Calculated properties

3C-SiC in No. 216, P$_\text{Si}$, q = +1 / HSE06 / isotropic on-site force constant of P 32.0 eV/Å²
alpha-Al$_{2}$O$_{3}$, P$_\text{Al}$, q = +2 / HSE06 / on-site force constant of P along the softest direction 36.5 eV/Å² / on-site IFC of P (intermediate axis) 39.2 eV/Å² / P self-force constant along the stiffest principal axis 39.2 eV/Å²
BN in F-43m, P on B's site, neutral / PBEsol (remark: from a small supercell, whose images affect the defect strongly) / on-site force constant of P along the softest direction 31.9 eV/Å² / on-site IFC of P (intermediate axis) 51.3 eV/Å² / P self-force constant along the stiffest principal axis 54.4 eV/Å²
wurtzite AlN in No. 186, P$_\text{Al}$, neutral charge state / PBEsol / on-site force constant of P along the softest direction 17.5 eV/Å² / on-site IFC of P (intermediate axis) 17.5 eV/Å² / P self-force constant along the stiffest principal axis 23.8 eV/Å²
wurtzite InN in No. 186, P$_\text{N}$, neutral charge state / PBEsol (remark: the host's gap nearly or wholly closes in this functional) / on-site force constant of P along the softest direction 13.8 eV/Å² / on-site IFC of P (intermediate axis) 14.0 eV/Å² / P self-force constant along the stiffest principal axis 14.0 eV/Å²